AlN(10-10) with every surface Al capped by one NH2 and every surface N by one H, reaction N-AlH2(NEtMe2)* + NH3 → N-AlH(NH2)(NEtMe2)* + H2 (co-reactant's ligand exchange; following N-H* + AlH3(NEtMe2) → N-AlH2(NEtMe2)* + H2; the grafted Al is bonded to one N and two NH2 of the surface), calculated in a cell of 0.93 square nanometers
functional: HSE06-D3(BJ)//r²SCAN+rVV10
remark: not checked against measurements; a ligand had already left the adsorbed group, unlike in the equation; the reference surface relaxed to a lower form; the starting fragment isn't quite the equation's
adsorption energy before reaction (negative if bound): -0.35 eV
reaction energy (from the separated reactants to the separated products): -0.56 eV
reaction energy (from the separated reactants to the separated products, at the best site found): -0.61 eV
reaction energy (from the separated reactants to the adsorbed products, before desorption): -0.67 eV
desorption energy of the gaseous product: 0.11 eV

α-cristobalite SiO2(101) surface with 4.9 single silanol groups/nm², reaction O-SnBr3* + H2O → O-SnBr2(OH)* + HBr (co-reactant's ligand exchange; following O-H* + SnBr4 → O-SnBr3* + HBr; the grafted Sn is bonded to one O of the surface), calculated in a cell of 1.63 square nanometers
functional: HSE06-D3(BJ)//r²SCAN+rVV10
remark: not checked against measurements
adsorption energy before reaction (negative if bound): -0.89 eV
reaction energy (from the separated reactants to the separated products): 0.65 eV
reaction energy (from the separated reactants to the adsorbed products, before desorption): 0.15 eV
desorption energy of the gaseous product: 0.50 eV

Si(100)-(2×1), with one Cl on each dimer atom, etch step Cl(g) → Cl (on its neighbour Si), with the surface's C-Si (the named bond) parted (the first reaction of Cl• near the C-Si dimer bond of (*Si)2(*SiCl)CCl; C in place of the reacting Si atom), 1.18 nm² cell
functional: HSE06-D3(BJ)//r²SCAN+rVV10
remark: not checked against measurements; without the halogen atom's spin-orbit coupling
adsorption energy before reaction (negative if bound): -0.21 eV

H-covered Ge(001)-2×1, reaction SnH4(g) + H* → SnH3* + H2(g) (exchange with a surface group; the two bonds swap partners) at a surface Ge atom, cell cross-section 2.56 nm² parallel to the surface
functional: HSE06-D3(BJ)//r²SCAN+rVV10 with a ωB97M-V cluster correction
remark: not checked against measurements
adsorption energy before reaction (negative if bound): -0.36 eV
reaction energy (from the separated reactants to the separated products): -0.68 eV
reaction energy (from the separated reactants to the adsorbed products, before desorption): -0.70 eV
desorption energy of the gaseous product: 0.02 eV